Calculated properties

| formula | space group | functional | remark | formation energy [eV/atom] |
|---|---|---|---|---|
| Cd<sub>2</sub>Fe<sub>3</sub>Ti | P4/mmm | DFT (PBEsol) | - | 0.13 |
| HfIrNiSi2 | Cccm | r2SCAN meta-GGA | - | -0.83 |
| NiSi<sub>3</sub>Zr | P2/m | r2SCAN meta-GGA | - | -0.63 |
| Al<sub>2</sub>Se<sub>4</sub>Zn | R-3m | r2SCAN+D3(BJ) | - | -0.88 |
| Al<sub>12</sub>NbTa<sub>3</sub> | Im-3m | OFR2 | doubtful: it includes the strain energy of another functional's geometry | -0.20 |
| Br<sub>6</sub>KSc<sub>2</sub> | P-31m | optPBE-vdW | doubtful: it includes the strain energy of another functional's geometry | -1.97 |
| Hg<sub>2</sub>SeTe<sub>4</sub>Zn<sub>3</sub> | R3m | SevenNet-0 (machine-learned potential) | - | -0.37 |
| KS<sub>2</sub>Sc | P6<sub>3</sub>/mmc | HSE06 hybrid DFT | - | -1.97 |
| AlGaNiY | Cmc2<sub>1</sub> | WC | doubtful: it includes the strain energy of another functional's geometry | -0.68 |
| In2Sc3GaN6 | Pm | LAK | - | -1.02 |
| AgNbSi<sub>2</sub> | P4/nmm | DFT (PBEsol) | - | -0.32 |
| pyrite-type CoPS | - | HSE06 hybrid DFT | - | -0.60 |